Formula	System	Theory	Remark	Result
the aqueous cleavage of the Si-O bond of Si(OSiH3)(OH)2-OSiH3 (a cluster model of SiO2) by HF	3 further explicit waters, etchant at 1 mol/L, associative path	LC-ωPBE-D3(BJ)/SMD//B3LYP-D4	this method missed its lab check; the change with temperature is unreliable	log10 k (Eyring, per bond, k in s⁻¹, 80 °C, 1 M etchant) 2.7
TaI adspecies on the Al termination of Al3Ta(110)	-	optB88-vdW//rev-vdW-DF2	the same calculation in rev-vdW-DF2 missed its lab check	formation energy with Ta(s), HI(g) and H2(g) as reference states -0.35 eV